Relaxed structures from a DFT study of Co substituting for Ti at the (113) twin boundary in C54 TiSi2

They can include metastable forms and reference structures, such as a clean host or a free molecule. Learned potentials proposed many of the starting structures, and made any amorphous part.

A periodic cell (CoSi96Ti47), relaxed in r2SCAN with the first 20 atoms held:
144
Lattice="9.5151 0 0 3.6002 7.5218 0 0 0 28.5201" pbc="T T T"
Si 4.846 6.03 0.62
Si 9.604 6.03 0.62
Si 2.332 2.714 0.798
Si 7.089 2.714 0.798
Si 7.17 7.119 0.988
Si 11.927 7.119 0.988
Ti 4.736 3.611 1.325
Ti 9.494 3.611 1.325
Ti 1.089 0.76 1.959
Ti 5.847 0.76 1.959
Si 5.851 3.106 26.731
Si 10.609 3.106 26.731
Si 4.641 5.986 26.879
Si 9.398 5.986 26.879
Ti 3.598 1.864 27.319
Ti 8.355 1.864 27.319
Si 1.187 0.91 28.019
Si 5.945 0.91 28.019
Ti 2.397 4.916 28.019
Ti 7.155 4.916 28.019
Si 2.353 4.863 2.139
Si 7.111 4.863 2.137
Si 3.525 1.887 2.764
Si 8.282 1.888 2.765
Si 4.802 5.915 3.018
Si 9.562 5.915 3.017
Si 5.937 3.063 3.513
Si 10.693 3.062 3.513
Ti 7.151 7.042 3.675
Ti 11.909 7.042 3.676
Ti 3.545 4.147 4.313
Ti 8.3 4.148 4.311
Si 1.14 0.703 4.5
Si 5.899 0.704 4.5
Si 5.943 5.303 5.133
Si 10.698 5.301 5.131
Si 3.595 1.794 5.278
Si 8.352 1.797 5.277
Si 8.377 6.41 5.846
Si 3.616 6.407 5.85
Ti 5.957 2.933 6.059
Ti 10.716 2.932 6.06
Ti 2.372 0.03 6.638
Ti 7.13 0.032 6.637
Si 3.562 4.089 6.862
Si 8.318 4.096 6.855
Si 4.727 1.173 7.435
Si 9.486 1.175 7.43
Si 6.006 5.19 7.631
Si 10.773 5.191 7.626
Si 2.429 2.284 8.191
Si 7.2 2.286 8.188
Ti 3.607 6.343 8.4
Ti 8.356 6.34 8.396
Ti 4.79 3.417 9.009
Ti 9.552 3.423 8.99
Si 5.968 7.493 9.189
Si 10.71 7.503 9.191
Si 2.389 4.583 9.814
Si 7.17 4.573 9.816
Si 4.825 1.024 9.966
Si 9.594 1.058 9.95
Si 4.849 5.696 10.514
Si 9.635 5.657 10.471
Ti 2.425 2.23 10.732
Ti 7.123 2.204 10.736
Ti 11.98 6.787 11.307
Ti 7.175 6.781 11.355
Si 9.575 3.405 11.517
Si 4.771 3.426 11.583
Si 1.258 0.464 12.154
Si 5.997 0.273 12.261
Si 7.326 4.39 12.423
Si 2.551 4.396 12.468
Si 3.841 1.471 12.634
Si 8.495 1.505 12.618
Co 9.561 5.456 12.746
Ti 4.88 5.659 13.043
Ti 6.021 2.587 13.732
Ti 10.691 2.65 13.733
Si 7.79 6.412 13.84
Si 12.051 6.634 13.769
Si 8.281 1.515 14.874
Si 3.407 1.56 14.879
Si 10.605 5.003 14.854
Si 6.007 4.824 15.079
Si 1.187 0.326 15.158
Si 5.894 0.474 15.337
Ti 3.525 4.011 15.469
Ti 8.346 3.945 15.552
Ti 7.148 6.836 16.207
Ti 11.946 6.807 16.216
Si 10.693 2.728 16.324
Si 5.955 2.704 16.388
Si 4.753 5.665 17.012
Si 9.54 5.681 16.951
Si 8.266 1.639 17.254
Si 3.528 1.653 17.26
Si 2.349 4.509 17.71
Si 7.135 4.515 17.739
Ti 1.164 0.511 17.899
Ti 5.92 0.513 17.94
Ti 9.533 3.404 18.527
Ti 4.772 3.406 18.554
Si 7.184 6.849 18.742
Si 11.945 6.847 18.741
Si 2.375 2.245 19.358
Si 7.141 2.245 19.372
Si 4.739 5.755 19.505
Si 9.487 5.75 19.504
Si 4.713 1.136 20.1
Si 9.478 1.125 20.082
Ti 2.377 4.605 20.278
Ti 7.136 4.603 20.29
Ti 5.968 7.501 20.885
Ti 10.723 7.502 20.879
Si 4.779 3.444 21.097
Si 9.537 3.442 21.084
Si 3.615 6.345 21.672
Si 8.376 6.344 21.672
Si 2.342 2.341 21.864
Si 7.099 2.337 21.869
Si 5.927 5.233 22.429
Si 10.683 5.228 22.422
Ti 4.75 1.177 22.64
Ti 9.509 1.178 22.632
Ti 8.333 4.085 23.25
Ti 3.573 4.087 23.252
Si 2.404 0.018 23.429
Si 7.163 0.014 23.425
Si 5.979 2.914 24.059
Si 10.736 2.914 24.056
Si 3.554 6.454 24.192
Si 8.31 6.452 24.194
Si 3.533 1.812 24.778
Si 8.291 1.811 24.775
Ti 5.984 5.263 24.964
Ti 10.743 5.264 24.962
Ti 1.186 0.706 25.582
Ti 5.943 0.705 25.581
Si 3.605 4.068 25.824
Si 8.363 4.066 25.823
Si 7.147 7.059 26.366
Si 11.905 7.06 26.365

A periodic cell (CoSi96Ti47), relaxed in r2SCAN with the first 20 atoms held:
144
Lattice="9.5151 0 0 3.6002 7.5218 0 0 0 28.5201" pbc="T T T"
Si 4.846 6.03 0.62
Si 9.604 6.03 0.62
Si 2.332 2.714 0.798
Si 7.089 2.714 0.798
Si 7.17 7.119 0.988
Si 11.927 7.119 0.988
Ti 4.736 3.611 1.325
Ti 9.494 3.611 1.325
Ti 1.089 0.76 1.959
Ti 5.847 0.76 1.959
Si 5.851 3.106 26.731
Si 10.609 3.106 26.731
Si 4.641 5.986 26.879
Si 9.398 5.986 26.879
Ti 3.598 1.864 27.319
Ti 8.355 1.864 27.319
Si 1.187 0.91 28.019
Si 5.945 0.91 28.019
Ti 2.397 4.916 28.019
Ti 7.155 4.916 28.019
Si 2.342 4.867 2.136
Si 7.098 4.868 2.136
Si 3.518 1.898 2.768
Si 8.276 1.899 2.766
Si 4.783 5.923 3.018
Si 9.539 5.924 3.017
Si 5.917 3.076 3.517
Si 10.674 3.076 3.517
Ti 7.126 7.055 3.674
Ti 11.884 7.057 3.675
Ti 3.517 4.167 4.318
Ti 8.274 4.168 4.316
Si 1.109 0.722 4.502
Si 5.865 0.723 4.5
Si 5.909 5.328 5.138
Si 10.667 5.328 5.133
Si 3.552 1.816 5.281
Si 8.31 1.819 5.279
Si 3.574 6.438 5.857
Si 8.331 6.439 5.857
Ti 5.909 2.96 6.06
Ti 10.669 2.962 6.06
Ti 2.323 0.062 6.649
Ti 7.078 0.066 6.643
Si 3.509 4.125 6.865
Si 8.262 4.126 6.861
Si 4.674 1.214 7.443
Si 9.431 1.214 7.435
Si 5.948 5.221 7.638
Si 10.698 5.229 7.623
Si 2.366 2.325 8.194
Si 7.124 2.334 8.197
Ti 3.539 6.383 8.408
Ti 8.292 6.382 8.408
Ti 4.715 3.471 9.027
Ti 9.474 3.481 9.012
Si 2.286 0.013 9.2
Si 7.036 0.023 9.185
Si 2.307 4.633 9.793
Si 7.061 4.641 9.835
Si 9.501 1.111 9.944
Si 4.745 1.099 9.962
Si 4.765 5.731 10.559
Si 9.514 5.751 10.562
Ti 2.308 2.278 10.727
Ti 7.068 2.284 10.735
Ti 7.115 6.847 11.347
Ti 11.867 6.862 11.312
Si 4.67 3.468 11.61
Si 9.457 3.495 11.581
Si 1.153 0.455 12.118
Si 5.902 0.487 12.154
Si 2.362 4.487 12.326
Si 7.236 4.435 12.483
Si 8.452 1.566 12.618
Si 3.642 1.54 12.659
Ti 4.639 5.642 13.129
Ti 9.488 5.671 13.169
Ti 10.711 2.613 13.723
Si 11.807 6.757 13.735
Ti 5.911 2.643 13.768
Si 7.059 6.65 13.768
Si 8.262 1.501 14.874
Si 3.557 1.627 14.931
Si 11.154 4.72 15.036
Si 5.973 4.788 15.083
Si 1.271 0.374 15.226
Si 5.892 0.385 15.187
Ti 8.412 3.904 15.549
Co 3.707 3.753 15.977
Ti 7.271 6.765 16.206
Ti 12.064 6.765 16.193
Si 6.042 2.625 16.407
Si 10.744 2.599 16.375
Si 9.666 5.619 16.943
Si 4.842 5.576 17.056
Si 3.604 1.571 17.328
Si 8.343 1.59 17.268
Si 7.202 4.449 17.748
Si 2.428 4.437 17.75
Ti 1.248 0.451 17.921
Ti 6.012 0.454 17.915
Ti 9.621 3.352 18.532
Ti 4.864 3.352 18.592
Si 7.263 6.783 18.748
Si 12.021 6.792 18.741
Si 2.445 2.196 19.392
Si 7.221 2.191 19.388
Si 4.809 5.703 19.539
Si 9.556 5.712 19.488
Si 4.793 1.088 20.1
Si 9.545 1.085 20.094
Ti 2.449 4.564 20.304
Ti 7.203 4.563 20.301
Ti 6.037 7.464 20.892
Ti 10.791 7.458 20.883
Si 4.843 3.402 21.124
Si 9.603 3.405 21.092
Si 3.673 6.315 21.691
Si 8.443 6.309 21.677
Si 2.396 2.301 21.887
Si 7.157 2.293 21.881
Si 5.983 5.204 22.437
Si 10.735 5.201 22.432
Ti 4.798 1.142 22.649
Ti 9.557 1.149 22.647
Ti 8.378 4.059 23.247
Ti 3.617 4.065 23.259
Si 6.045 7.514 23.438
Si 10.803 7.51 23.435
Si 6.016 2.899 24.063
Si 10.773 2.899 24.063
Si 3.585 6.432 24.203
Si 8.34 6.428 24.2
Si 3.564 1.796 24.779
Si 8.322 1.794 24.777
Ti 6.006 5.248 24.974
Ti 10.765 5.248 24.973
Ti 1.211 0.696 25.582
Ti 5.967 0.694 25.582
Si 3.62 4.057 25.829
Si 8.377 4.058 25.824
Si 7.16 7.055 26.368
Si 11.915 7.056 26.371

A periodic cell (CoSi96Ti47), relaxed in r2SCAN with the first 20 atoms held:
144
Lattice="9.5151 0 0 3.6002 7.5218 0 0 0 28.5201" pbc="T T T"
Si 4.846 6.03 0.62
Si 9.604 6.03 0.62
Si 2.332 2.714 0.798
Si 7.089 2.714 0.798
Si 7.17 7.119 0.988
Si 11.927 7.119 0.988
Ti 4.736 3.611 1.325
Ti 9.494 3.611 1.325
Ti 1.089 0.76 1.959
Ti 5.847 0.76 1.959
Si 5.851 3.106 26.731
Si 10.609 3.106 26.731
Si 4.641 5.986 26.879
Si 9.398 5.986 26.879
Ti 3.598 1.864 27.319
Ti 8.355 1.864 27.319
Si 1.187 0.91 28.019
Si 5.945 0.91 28.019
Ti 2.397 4.916 28.019
Ti 7.155 4.916 28.019
Si 2.354 4.865 2.136
Si 7.111 4.865 2.137
Si 3.526 1.891 2.767
Si 8.283 1.892 2.768
Si 4.804 5.92 3.019
Si 9.562 5.919 3.02
Si 5.935 3.068 3.515
Si 10.693 3.07 3.514
Ti 7.152 7.047 3.676
Ti 11.909 7.047 3.675
Ti 3.541 4.157 4.311
Ti 8.3 4.156 4.314
Si 1.141 0.713 4.5
Si 5.9 0.711 4.502
Si 5.942 5.311 5.134
Si 10.699 5.315 5.138
Si 3.594 1.807 5.277
Si 8.352 1.803 5.279
Si 3.613 6.423 5.85
Si 8.372 6.419 5.852
Ti 5.959 2.943 6.061
Ti 10.714 2.945 6.06
Ti 2.368 0.046 6.639
Ti 7.127 0.046 6.65
Si 3.562 4.108 6.856
Si 8.317 4.104 6.863
Si 4.727 1.191 7.434
Si 9.482 1.194 7.443
Si 6.01 5.208 7.632
Si 10.773 5.207 7.642
Si 2.428 2.31 8.185
Si 7.184 2.301 8.198
Ti 3.609 6.359 8.4
Ti 8.369 6.359 8.4
Ti 4.786 3.446 9.003
Ti 9.545 3.443 9.01
Si 2.354 0.003 9.185
Si 10.739 7.507 9.215
Si 2.401 4.619 9.828
Si 7.145 4.608 9.815
Si 4.822 1.078 9.953
Si 9.571 1.062 9.969
Si 4.844 5.718 10.526
Si 9.594 5.714 10.532
Ti 2.394 2.259 10.715
Ti 7.154 2.266 10.738
Ti 7.187 6.812 11.32
Ti 11.945 6.814 11.431
Si 4.766 3.451 11.578
Si 9.543 3.452 11.578
Si 5.997 0.446 12.102
Si 1.229 0.48 12.147
Si 2.567 4.412 12.505
Si 7.333 4.392 12.53
Si 3.768 1.498 12.607
Si 8.513 1.555 12.669
Ti 4.844 5.654 13.05
Ti 9.616 5.652 13.055
Si 7.26 6.597 13.748
Ti 5.979 2.563 13.761
Ti 10.701 2.641 13.786
Si 12.169 6.473 14.038
Si 8.286 1.372 14.926
Si 3.458 1.532 14.86
Si 6.055 4.766 15.05
Si 1.217 0.297 15.059
Si 10.734 4.924 15.164
Si 5.968 0.293 15.275
Ti 3.584 3.995 15.499
Ti 8.39 3.854 15.605
Ti 7.175 6.783 16.206
Si 5.957 2.616 16.385
Si 10.689 2.631 16.371
Co 11.755 6.889 16.4
Si 4.762 5.643 17.017
Si 9.476 5.651 17.065
Si 3.52 1.609 17.261
Si 8.249 1.585 17.291
Si 2.369 4.443 17.726
Si 7.11 4.458 17.739
Ti 1.187 0.472 17.919
Ti 5.908 0.487 17.948
Ti 4.776 3.371 18.549
Ti 9.532 3.368 18.55
Si 7.182 6.823 18.744
Si 11.946 6.804 18.723
Si 2.385 2.218 19.375
Si 7.137 2.215 19.39
Si 4.716 5.74 19.499
Si 9.503 5.723 19.534
Si 4.711 1.111 20.109
Si 9.468 1.099 20.08
Ti 2.378 4.593 20.263
Ti 7.136 4.585 20.294
Ti 5.961 7.482 20.875
Ti 10.723 7.485 20.885
Si 4.778 3.424 21.094
Si 9.544 3.413 21.094
Si 3.615 6.326 21.676
Si 8.367 6.334 21.685
Si 2.343 2.32 21.872
Si 7.099 2.321 21.881
Si 5.924 5.22 22.427
Si 10.683 5.218 22.419
Ti 4.752 1.164 22.645
Ti 9.509 1.162 22.636
Ti 8.331 4.077 23.249
Ti 3.574 4.075 23.25
Si 2.406 0.005 23.428
Si 7.162 0.001 23.43
Si 5.977 2.908 24.061
Si 10.734 2.907 24.056
Si 3.552 6.444 24.196
Si 8.308 6.445 24.197
Si 3.531 1.805 24.778
Si 8.29 1.803 24.777
Ti 5.984 5.257 24.963
Ti 10.743 5.256 24.962
Ti 1.184 0.701 25.581
Ti 5.941 0.702 25.582
Si 3.606 4.065 25.824
Si 8.364 4.064 25.823
Si 7.145 7.056 26.369
Si 11.903 7.056 26.368

A periodic cell (CoSi96Ti47), relaxed in r2SCAN with the first 20 atoms held:
144
Lattice="9.5151 0 0 3.6002 7.5218 0 0 0 28.5201" pbc="T T T"
Si 4.846 6.03 0.62
Si 9.604 6.03 0.62
Si 2.332 2.714 0.798
Si 7.089 2.714 0.798
Si 7.17 7.119 0.988
Si 11.927 7.119 0.988
Ti 4.736 3.611 1.325
Ti 9.494 3.611 1.325
Ti 1.089 0.76 1.959
Ti 5.847 0.76 1.959
Si 5.851 3.106 26.731
Si 10.609 3.106 26.731
Si 4.641 5.986 26.879
Si 9.398 5.986 26.879
Ti 3.598 1.864 27.319
Ti 8.355 1.864 27.319
Si 1.187 0.91 28.019
Si 5.945 0.91 28.019
Ti 2.397 4.916 28.019
Ti 7.155 4.916 28.019
Si 2.351 4.864 2.136
Si 7.109 4.864 2.135
Si 3.524 1.889 2.761
Si 8.28 1.89 2.764
Si 4.797 5.921 3.019
Si 9.558 5.918 3.018
Si 5.935 3.065 3.512
Si 10.692 3.068 3.511
Ti 7.148 7.045 3.674
Ti 11.903 7.045 3.676
Ti 3.539 4.153 4.307
Ti 8.296 4.152 4.304
Si 1.132 0.711 4.501
Si 5.891 0.708 4.499
Si 5.938 5.306 5.128
Si 10.689 5.306 5.133
Si 3.586 1.798 5.267
Si 8.339 1.801 5.271
Si 3.617 6.41 5.849
Si 8.366 6.412 5.848
Ti 5.942 2.939 6.06
Ti 10.703 2.937 6.059
Ti 2.361 0.046 6.646
Ti 7.123 0.032 6.634
Si 8.308 4.099 6.842
Si 3.541 4.099 6.856
Si 4.697 1.187 7.429
Si 9.485 1.172 7.423
Si 5.996 5.203 7.619
Si 10.769 5.183 7.639
Si 2.443 2.272 8.182
Si 7.184 2.294 8.167
Ti 3.581 6.326 8.403
Ti 8.36 6.344 8.398
Ti 4.792 3.418 8.978
Ti 9.52 3.429 8.983
Si 5.958 7.494 9.165
Si 10.702 7.501 9.19
Si 7.151 4.59 9.791
Si 4.851 1.034 9.924
Si 9.563 1.066 9.923
Si 2.359 4.458 9.867
Co 2.281 2.084 10.499
Si 4.81 5.726 10.504
Si 9.629 5.675 10.494
Ti 7.145 2.234 10.709
Ti 7.179 6.808 11.314
Ti 11.967 6.753 11.312
Si 4.912 3.505 11.531
Si 9.491 3.437 11.554
Si 1.267 0.532 12.074
Si 5.902 0.472 12.15
Si 3.55 1.683 12.46
Si 7.299 4.381 12.477
Si 8.531 1.467 12.59
Si 2.55 4.441 12.627
Ti 9.571 5.639 13.014
Ti 4.817 5.68 13
Ti 5.879 2.628 13.73
Ti 10.707 2.599 13.75
Si 7.27 6.542 13.756
Si 11.986 6.634 13.776
Si 3.513 1.51 14.791
Si 8.262 1.53 14.855
Si 5.981 4.837 15.055
Si 10.76 4.836 15.062
Si 5.925 0.425 15.19
Si 1.184 0.447 15.294
Ti 8.352 3.964 15.527
Ti 3.597 3.939 15.554
Ti 7.217 6.804 16.203
Ti 11.974 6.81 16.228
Si 5.976 2.687 16.367
Si 10.738 2.692 16.39
Si 4.796 5.66 17.013
Si 9.551 5.653 17.021
Si 3.527 1.648 17.219
Si 8.287 1.641 17.261
Si 7.156 4.477 17.746
Si 2.397 4.483 17.753
Ti 1.184 0.505 17.928
Ti 5.94 0.502 17.901
Ti 4.8 3.388 18.553
Ti 9.555 3.392 18.563
Si 7.199 6.842 18.738
Si 11.959 6.838 18.752
Si 2.415 2.228 19.369
Si 7.157 2.228 19.376
Si 4.755 5.734 19.52
Si 9.513 5.739 19.521
Si 4.736 1.117 20.09
Si 9.491 1.122 20.102
Ti 2.396 4.592 20.299
Ti 7.152 4.594 20.296
Ti 5.984 7.489 20.884
Ti 10.741 7.491 20.89
Si 4.797 3.429 21.101
Si 9.554 3.431 21.105
Si 3.63 6.338 21.679
Si 8.387 6.339 21.677
Si 2.355 2.327 21.872
Si 7.114 2.327 21.876
Si 5.937 5.223 22.431
Si 10.696 5.225 22.433
Ti 4.765 1.169 22.64
Ti 9.521 1.169 22.644
Ti 3.584 4.08 23.254
Ti 8.341 4.081 23.254
Si 2.415 0.009 23.431
Si 7.173 0.009 23.435
Si 5.987 2.91 24.062
Si 10.746 2.911 24.062
Si 3.561 6.447 24.198
Si 8.319 6.448 24.197
Si 3.542 1.806 24.777
Si 8.299 1.807 24.78
Ti 5.991 5.26 24.968
Ti 10.749 5.259 24.968
Ti 1.192 0.703 25.583
Ti 5.95 0.703 25.583
Si 3.609 4.064 25.826
Si 8.368 4.065 25.826
Si 7.151 7.059 26.366
Si 11.908 7.058 26.369

A periodic cell (CoSi96Ti47), relaxed in r2SCAN with the first 20 atoms held:
144
Lattice="9.5151 0 0 3.6002 7.5218 0 0 0 28.5201" pbc="T T T"
Si 4.846 6.03 0.62
Si 9.604 6.03 0.62
Si 2.332 2.714 0.798
Si 7.089 2.714 0.798
Si 7.17 7.119 0.988
Si 11.927 7.119 0.988
Ti 4.736 3.611 1.325
Ti 9.494 3.611 1.325
Ti 1.089 0.76 1.959
Ti 5.847 0.76 1.959
Si 5.851 3.106 26.731
Si 10.609 3.106 26.731
Si 4.641 5.986 26.879
Si 9.398 5.986 26.879
Ti 3.598 1.864 27.319
Ti 8.355 1.864 27.319
Si 1.187 0.91 28.019
Si 5.945 0.91 28.019
Ti 2.397 4.916 28.019
Ti 7.155 4.916 28.019
Si 2.347 4.867 2.138
Si 7.103 4.867 2.139
Si 3.521 1.898 2.77
Si 8.278 1.899 2.771
Si 4.79 5.924 3.02
Si 9.546 5.924 3.02
Si 5.92 3.076 3.519
Si 10.679 3.077 3.517
Ti 7.135 7.055 3.677
Ti 11.892 7.055 3.679
Ti 3.522 4.169 4.32
Ti 8.281 4.167 4.321
Si 1.119 0.723 4.503
Si 5.877 0.722 4.503
Si 5.917 5.329 5.143
Si 10.675 5.33 5.142
Si 3.564 1.819 5.281
Si 8.324 1.818 5.286
Si 3.585 6.443 5.864
Si 8.343 6.439 5.861
Ti 5.926 2.962 6.067
Ti 10.679 2.963 6.062
Ti 2.335 0.066 6.651
Ti 7.093 0.067 6.653
Si 3.525 4.128 6.867
Si 8.28 4.128 6.873
Si 4.693 1.215 7.442
Si 9.446 1.219 7.456
Si 5.969 5.227 7.642
Si 10.722 5.226 7.642
Si 2.381 2.333 8.192
Si 7.142 2.336 8.208
Ti 3.558 6.385 8.417
Ti 8.316 6.387 8.413
Ti 4.731 3.481 9.023
Ti 9.494 3.474 9.03
Si 2.306 0.029 9.2
Si 7.07 0.026 9.209
Si 2.322 4.637 9.828
Si 7.081 4.642 9.839
Si 4.759 1.113 9.956
Si 9.532 1.11 9.987
Si 9.55 5.742 10.55
Si 4.784 5.746 10.555
Ti 2.341 2.281 10.722
Ti 7.118 2.291 10.754
Ti 7.128 6.858 11.345
Ti 11.898 6.848 11.359
Si 4.678 3.487 11.586
Si 9.484 3.486 11.612
Si 5.944 0.487 12.105
Si 1.187 0.526 12.228
Si 7.244 4.427 12.513
Si 3.689 1.545 12.633
Si 2.436 4.33 12.557
Si 8.459 1.587 12.709
Ti 4.68 5.674 13.089
Ti 9.444 5.694 13.116
Co 10.638 2.558 13.517
Ti 5.905 2.616 13.767
Si 11.866 6.556 13.765
Si 7.013 6.667 13.765
Si 7.986 1.402 14.941
Si 3.749 1.467 14.915
Si 10.756 4.666 14.969
Si 5.901 0.238 15.141
Si 1.148 0.415 15.087
Si 6.028 4.815 15.05
Ti 8.372 3.862 15.509
Ti 3.622 3.896 15.594
Ti 7.289 6.749 16.211
Ti 12.017 6.716 16.199
Si 1.295 2.635 16.281
Si 6.003 2.646 16.398
Si 4.842 5.635 17.004
Si 9.616 5.582 16.989
Si 3.526 1.605 17.269
Si 8.349 1.569 17.266
Si 7.204 4.435 17.739
Si 2.412 4.444 17.766
Ti 5.977 0.447 17.909
Ti 1.216 0.48 17.862
Ti 9.597 3.342 18.529
Ti 4.82 3.359 18.547
Si 7.237 6.787 18.742
Si 12.002 6.783 18.741
Si 2.422 2.197 19.378
Si 7.186 2.194 19.367
Si 4.789 5.712 19.51
Si 9.541 5.703 19.504
Si 4.761 1.089 20.082
Si 9.528 1.087 20.079
Ti 2.429 4.568 20.306
Ti 7.184 4.56 20.29
Ti 6.016 7.465 20.882
Ti 10.771 7.465 20.879
Si 4.825 3.405 21.094
Si 9.583 3.405 21.089
Si 3.66 6.32 21.673
Si 8.418 6.312 21.672
Si 2.377 2.304 21.874
Si 7.134 2.304 21.869
Si 5.963 5.203 22.426
Si 10.716 5.204 22.429
Ti 4.781 1.148 22.634
Ti 9.541 1.151 22.634
Ti 3.604 4.064 23.247
Ti 8.362 4.062 23.246
Si 6.03 7.515 23.431
Si 10.79 7.515 23.429
Si 6.005 2.898 24.055
Si 10.762 2.897 24.059
Si 3.573 6.434 24.195
Si 8.332 6.432 24.195
Si 3.555 1.796 24.773
Si 8.311 1.796 24.773
Ti 5.999 5.249 24.967
Ti 10.756 5.249 24.968
Ti 1.203 0.695 25.581
Ti 5.962 0.695 25.58
Si 3.616 4.059 25.823
Si 8.374 4.059 25.822
Si 7.156 7.055 26.363
Si 11.914 7.055 26.364

A periodic cell (CoSi96Ti47), relaxed in r2SCAN with the first 20 atoms held:
144
Lattice="9.5151 0 0 3.6002 7.5218 0 0 0 28.5201" pbc="T T T"
Si 4.846 6.03 0.62
Si 9.604 6.03 0.62
Si 2.332 2.714 0.798
Si 7.089 2.714 0.798
Si 7.17 7.119 0.988
Si 11.927 7.119 0.988
Ti 4.736 3.611 1.325
Ti 9.494 3.611 1.325
Ti 1.089 0.76 1.959
Ti 5.847 0.76 1.959
Si 5.851 3.106 26.731
Si 10.609 3.106 26.731
Si 4.641 5.986 26.879
Si 9.398 5.986 26.879
Ti 3.598 1.864 27.319
Ti 8.355 1.864 27.319
Si 1.187 0.91 28.019
Si 5.945 0.91 28.019
Ti 2.397 4.916 28.019
Ti 7.155 4.916 28.019
Si 2.349 4.869 2.135
Si 7.108 4.868 2.136
Si 3.523 1.898 2.766
Si 8.282 1.9 2.766
Si 4.795 5.927 3.019
Si 9.553 5.926 3.018
Si 5.925 3.078 3.514
Si 10.681 3.082 3.515
Ti 7.143 7.057 3.676
Ti 11.898 7.058 3.671
Ti 3.529 4.168 4.314
Ti 8.288 4.17 4.316
Si 1.133 0.727 4.498
Si 5.885 0.725 4.5
Si 5.933 5.33 5.134
Si 10.685 5.333 5.136
Si 3.575 1.819 5.276
Si 8.333 1.819 5.272
Si 3.596 6.446 5.842
Si 8.358 6.443 5.858
Ti 5.934 2.966 6.057
Ti 10.696 2.966 6.058
Ti 2.342 0.072 6.648
Ti 7.109 0.067 6.644
Si 3.542 4.133 6.858
Si 8.296 4.131 6.864
Si 4.693 1.219 7.437
Si 9.452 1.223 7.437
Si 5.981 5.233 7.627
Si 10.75 5.234 7.644
Si 2.406 2.334 8.197
Si 7.162 2.332 8.181
Ti 3.582 6.391 8.382
Ti 8.354 6.386 8.414
Ti 4.75 3.478 9.011
Ti 9.513 3.47 9.015
Si 2.31 0.028 9.197
Si 7.068 0.021 9.206
Si 7.102 4.644 9.805
Si 2.354 4.684 9.845
Si 4.797 1.091 9.949
Si 9.538 1.066 9.953
Si 9.556 5.722 10.534
Si 4.783 5.757 10.528
Ti 2.316 2.315 10.736
Ti 7.083 2.291 10.707
Co 11.899 6.946 11.098
Ti 7.159 6.828 11.323
Si 9.462 3.444 11.582
Si 4.712 3.492 11.575
Si 5.992 0.434 12.112
Si 1.266 0.468 12.124
Si 7.205 4.414 12.443
Si 8.464 1.418 12.532
Si 3.711 1.531 12.619
Si 2.546 4.295 12.646
Ti 9.458 5.639 13.075
Ti 4.697 5.665 13.069
Si 11.819 6.573 13.506
Ti 5.963 2.578 13.746
Ti 10.664 2.519 13.768
Si 7.119 6.6 13.767
Si 8.264 1.443 14.806
Si 3.475 1.429 14.884
Si 10.808 4.745 15.011
Si 6.001 4.793 15.052
Si 1.148 0.362 15.311
Si 5.962 0.395 15.28
Ti 3.617 3.844 15.593
Ti 8.373 3.862 15.581
Ti 12.008 6.72 16.119
Ti 7.281 6.729 16.221
Si 1.257 2.616 16.407
Si 6.018 2.635 16.395
Si 4.813 5.614 17.005
Si 9.596 5.604 17.002
Si 8.306 1.574 17.238
Si 3.568 1.57 17.274
Si 2.418 4.441 17.755
Si 7.187 4.432 17.765
Ti 1.213 0.45 17.945
Ti 5.97 0.449 17.939
Ti 4.817 3.344 18.561
Ti 9.573 3.34 18.563
Si 11.981 6.79 18.716
Si 7.228 6.786 18.758
Si 2.423 2.191 19.385
Si 7.189 2.188 19.371
Si 4.774 5.698 19.521
Si 9.532 5.695 19.514
Si 4.756 1.082 20.104
Si 9.504 1.078 20.1
Ti 2.414 4.559 20.299
Ti 7.173 4.554 20.308
Ti 6 7.457 20.891
Ti 10.76 7.454 20.881
Si 4.814 3.397 21.107
Si 9.571 3.396 21.106
Si 3.647 6.309 21.679
Si 8.407 6.31 21.681
Si 2.372 2.297 21.88
Si 7.126 2.295 21.876
Si 5.95 5.199 22.436
Si 10.71 5.197 22.433
Ti 4.777 1.143 22.649
Ti 9.535 1.143 22.648
Ti 3.595 4.06 23.255
Ti 8.353 4.059 23.253
Si 6.028 7.509 23.438
Si 10.785 7.509 23.433
Si 5.998 2.896 24.061
Si 10.754 2.896 24.062
Si 3.569 6.43 24.2
Si 8.326 6.429 24.2
Si 3.548 1.795 24.779
Si 8.305 1.794 24.778
Ti 5.998 5.246 24.973
Ti 10.755 5.246 24.971
Ti 1.198 0.695 25.583
Ti 5.956 0.694 25.582
Si 3.615 4.058 25.826
Si 8.373 4.057 25.826
Si 7.153 7.054 26.37
Si 11.911 7.054 26.368
